## O(Hf)2 dangling-bond defect near the a-HfO2/ML-MoS2 interface, 1.2 Å deep in a-HfO2, measured from interface 2
HSE06+D3(BJ) results
remark: one site in one model; a metastable level; this method missed its lab check
0/-1 transition energy above the valence-band top of single-layer MoS2: 0.25 eV